Computed values

Compound	Symmetry	System	Functional	DOS within ~0.4 eV of EF [states/eV per atom]
Ti4SnN2O	P-6m2	neutral Ti vacancy (3-fold site), 32-atom cell	r²SCAN+SOC	0.483